Computed values

Mg8S6TeSe (space group I-42m)
functional: PBEsol
extinction coefficient κ (λ = 193 nm): 1.698
isotropically averaged refractive index n(λ → ∞): 2.110
birefringence n<sub>∥</sub> − n<sub>⊥</sub> relative to the optic axis: 0.001

wurtzite gallium mononitride (space group #186), Hf<sub>Ga</sub> center, 1 of 18 replaced
functional: mBJ
remark: doubtful
extinction coefficient κ (λ = 193 nm): 0.783

InGaTe<sub>3</sub> (space group #36)
functional: r2SCAN+D3(BJ)
remark: doubtful
extinction coefficient κ (λ = 193 nm): 2.298

In<sub>2</sub>GaN<sub>3</sub> (space group #157)
functional: PBEsol
remark: doubtful
extinction coefficient κ (λ = 193 nm): 1.182